First-principles data

* F6InY [No. 225]: DFT (PBEsol) low-frequency dielectric constant 6
* A15 AlMo3 [No. 223]: r2SCAN meta-GGA enthalpy of formation -0.3 eV per atom
* Ga4Se3Te3 [No. 1]: r2SCAN meta-GGA theoretical lowest direct band-gap energy E_dir 1.605 eV
* CuInY [No. 189]: r2SCAN meta-GGA enthalpy of formation -0.5 eV per atom
* SrPtO3 [Imma], -1% biaxial strain in the (100) plane: HSE06 hybrid DFT (remark: without LO-TO splitting) ω_max(Γ) 720 cm-1
* Mg2PtSrZn [No. 107]: DFT (PBEsol) N(E) within ~0.2 eV of EF 0.481 states/eV per atom, VRH shear modulus G 23.21 GPa, Hill-averaged Young's modulus 60.43 GPa, C11 73.38 GPa, C12 34.13 GPa, C13 39.63 GPa
* AsI6InNa2 [No. 146]: r2SCAN meta-GGA V/N 39 Å³ per atom
* Ba2In2O5 [No. 123]: SevenNet-l3i5 (machine-learned potential) C44 34.08 GPa, Poisson's ratio from the Hill-averaged bulk and shear moduli 0.373
* Al4N3P [No. 156], at 3 gigapascals: OFR2 N(E) within ~0.2 eV of EF 0.046 states/eV per atom
* Bi3Ga2In [No. 119]: revTPSS N(E) within ~0.2 eV of EF 0.120 states/eV per atom
* Mg2ZnCdSe4 [I-4]: MACE-MPA-0 (machine-learned potential) V/N 27 Å³ per atom
* Se2SnZn [No. 186]: SCAN+rVV10 effective mass of electrons 0.29 m0
* Li2MgS4Sn [No. 10]: vdW-DF2 theoretical electronic band gap 0.2 eV
* AsCsNa2 [No. 160]: DFT (PBEsol) bulk modulus B0 13 GPa
* Ag2SrTe2 [No. 164]: DFT (PBEsol) enthalpy of formation -0.7 eV per atom
* BaCu2Ni3 [No. 191]: TM theoretical electronic band gap 0.0 eV